DFT results

At the HSE06-D3(BJ)//r²SCAN+rVV10 level, the reaction Mo(CO)5* + H2 → Mo(CO)4(H2)* + CO on amorphous HfO2 substrate (OH coverage 6.7 nm⁻²) on which Mo(CO)6 has reacted to give surface-bound Mo(CO)5 and free CO (supercell area of 1.19 nm²) (remark: not checked against measurements; one patch of a glass that a learned potential made) shows an adsorbed-product state energy with respect to the isolated reactants of 0.57 eV, a reaction energy to the fully separated products, referenced to the separated reactants of 1.01 eV and an E$_{des}$ of the gaseous product of 0.44 eV.
At the r²SCAN+rVV10 level, H2 adsorbed on TiN(111), with a full layer of O in the places of the next N, and H on one O in three, carrying the product of O-H* + Ru(tmm)(CO)3 → O-Ru(CO)3(tmm·H)* (0.93 nm² cell) (remark: not checked against measurements; the precursor's own reaction is doubtful; the reference surface relaxed to a lower form) shows an adsorption energy of the intact molecule, negative when bound of -0.10 eV.
According to optB88-vdW//r²SCAN+rVV10, the reaction Ru(tmm)(CO)3 → C7H5O3Ru* + H* (by C-H scission; Ru(tmm)(CO)3 = tricarbonyl(trimethylenemethane)ruthenium) at a full inhibitor layer of phenol (bound by phenol → C6H5O* + ½ H2; 2.5 per nm²) on clean Ru(0001) surface (1.57 nm² cell) (remark: not checked against measurements) has a ΔE‡ relative to the separated reactants of 1.79 eV, an activation barrier from the adsorbed state of 2.49 eV, a TS energy on the inhibited surface relative to that on the uninhibited surface, each at its best site of 4.52 eV and an adsorbed-product state energy with respect to the isolated reactants of 1.28 eV.
At the transition-state theory on ωB97M-V//r²SCAN+rVV10 level, H2 adsorbed on a full inhibitor layer of butyltrihydroxysilane (bound by Si(nBu)(OH)3 + H* → SiC4H11O2* + H2O; 2.8 per nm²) on a-SiO$_{2}$ slab with 4.1 surface OH per nm² (1.45 nm² cell, gas at 10 Pa) (remark: r2SCAN+rVV10 missed its lab check on layers' densities and losses; one patch of a glass that a learned potential made; the slab has a lower form) shows a log₁₀ of the equilibrium fractional surface coverage of the undissociated molecule at 250 °C, reactions excluded of -7.3.
According to transition-state theory on r²SCAN+rVV10, the reaction HfCp(NMe2)3 → C11H22HfN3* + H* (by C-H scission; HfCp(NMe2)3 = (cyclopentadienyl)tris(dimethylamido)hafnium) at a full inhibitor layer of 1-octanethiol (bound by OctSH → C8H17S* + ½ H2; 6.1 per nm²), less one molecule per cell, on clean W(110) surface (1.48 nm² cell, gas at 10 Pa) (remark: not checked against measurements; from a constrained structure, not a true saddle; the final products' energy is unknown; with estimated vibrations) has a log10 of the net rate per site in s⁻¹ at 150 °C, for this reaction in the absence of competing ones of -55.8, a log10 of the net rate per site in s⁻¹ at 250 °C, for this reaction in the absence of competing ones of -46.5 and a log10 of the net rate per site in s⁻¹ at 350 °C, for this reaction in the absence of competing ones of -40.2.
At the transition-state theory on r²SCAN+rVV10 level, the reaction Hf(OiPr)4 → C12H27HfO4* + H* (by C-H scission; Hf(OiPr)4 = tetraisopropoxohafnium) on clean Cu(111) surface (1.48 nm² cell, gas at 10 Pa) (remark: this method missed its lab check on sticking probabilities; assumes that the H is carried off) shows a log10 of the net rate per site in s⁻¹ at 150 °C, for this reaction in the absence of competing ones of 2.7, a log10 of the net rate per site in s⁻¹ at 250 °C, for this reaction in the absence of competing ones of 3.9 and a log10 of the net rate per site in s⁻¹ at 450 °C, for this reaction in the absence of competing ones of 3.9.